Simulation summary

Task: estimate the r2SCAN + Boltzmann transport with a constant relaxation time result for Y2AlGe3 (space group Pnma) (at the r2SCAN equilibrium geometry, lattice constants ordered b < a < c) (remark: this method missed its lab check on Hall coefficients for a constant mean free path; a component's sign depends on the scattering that is assumed; so anisotropic that a polycrystal's value can lie far from the mean).
Answer: ordinary weak-field Hall coefficient at 295 K (negative if electron-like) (field along a) -6.14 ×10⁻¹⁰ m³/C, ordinary weak-field Hall coefficient at 295 K (negative if electron-like) (field along b) 0.133 ×10⁻¹⁰ m³/C, ordinary weak-field Hall coefficient at 295 K (negative if electron-like) (field along c) 5.68 ×10⁻¹⁰ m³/C and ordinary weak-field Hall coefficient at 295 K (negative if electron-like) (averaged over directions) -0.108 ×10⁻¹⁰ m³/C

Q: What does r2SCAN + Boltzmann transport with a constant relaxation time give for LaRuSi3 (space group I4mm) (structure optimized with r2SCAN) (remark: this method missed its lab check on Hall coefficients for a constant mean free path)?
A: The ordinary weak-field Hall coefficient at 295 K (negative if electron-like) (field along a) is 1.06 ×10⁻¹⁰ m³/C, the ordinary weak-field Hall coefficient at 295 K (negative if electron-like) (field along c) is 1.73 ×10⁻¹⁰ m³/C and the ordinary weak-field Hall coefficient at 295 K (negative if electron-like) (averaged over directions) is 1.29 ×10⁻¹⁰ m³/C.